According to PBEsol ΔSCF on r2SCAN+rVV10 geometries, a surface Hf atom (bonded to 4 O, and to 2 Cl of the adsorbate; 0.8 Å below the adsorbate-free surface's top heavy atom) beside intact adsorbed ZrCl4 on clean monoclinic HfO2(001) surface (coverage 0.95 × 10¹⁴ cm⁻²) (remark: its lab check passed, but had no case like this; the surface is metastable, as it has a lower form; partly dissociated, with a bond stretched by over 18%; a bond of the surface opens; less sure for a transition metal in a compound) has a binding energy offset of the hafnium 4f7/2 photoemission peak from the substrate's own peak of 0.28 eV.